Y12Cu6Ga (space group No. 204); DFT (r2SCAN); mean Bader basin volume (Y): 20.8 Å³; mean Bader basin volume (Cu): 27.8 Å³; mean Bader basin volume (Ga): 44.9 Å³
NaLiTlF5 (space group C2/c); r2SCAN shifted to the HSE06 gap; refractive index at 589 nm (at 7° from c): 1.47; refractive index at 589 nm (along b): 1.48; refractive index at 589 nm (nearly perpendicular to the bc plane): 1.51
Mg14FeBi (space group No. 187); DFT (r2SCAN); site moments (Fe): 3.16 μB
CaZn2Sn2 (space group No. 12); DFT (r2SCAN); states at the Fermi level: 0.085 per eV per atom
Sc5RhIr4 (space group No. 123); DFT (r2SCAN); states at Fermi level with spin-orbit coupling: 0.19 per eV per atom; cohesive energy with spin-orbit coupling: 6.18 eV/atom
Sr2Y3Te6 (space group C2/m); r2SCAN+rVV10; shear modulus: 24.7 GPa; Young's modulus: 61.2 GPa; Poisson ratio: 0.24; density: 5.26 g/cm³; hydrostatic bulk modulus: 39.3 GPa; universal anisotropy index: 1.1
K3NpSn2Se6 (space group No. 12); hybrid DFT (HSE06); calculated band gap: 0.0 eV
Zr4InN (space group P2/m); DFT (r2SCAN); volume: 20 Å³ per atom
YRuGa2 (space group P21/m); DFT (r2SCAN); interband ε2 (0.5 eV): 43; interband ε2 (0.75 eV): 37; interband ε2 (1 eV): 35; interband ε2 (1.25 eV): 26; interband ε2 (1.5 eV): 26; interband ε2 (2 eV): 18
Mg5IrAg (space group P4/mmm); DFT (r2SCAN); shear modulus: 30.5 GPa; Young's modulus: 79.1 GPa; Poisson ratio: 0.30; density: 5.11 g/cm³; hydrostatic bulk modulus: 64.8 GPa; universal anisotropy index: 0.73
C12H12Cl4Cu2N6 (space group No. 15); r2SCAN+rVV10; formation energy: -0.2 eV per atom
Sc2HfZrO (space group No. 123); DFT (r2SCAN); formation energy: -1.2 eV per atom